compound & space group & functional & remark & heat of formation [eV atom⁻¹] \\
\hline
monoclinic La$_8$PtAu$_2$ intermetallic & C2/m & r2SCAN+D3(BJ) & doubtful: it includes the strain energy of another functional's geometry & -0.6 \\